ZrAgZn (P4/nmm) by DFT-r2SCAN → ΔEf -0.12 eV atom⁻¹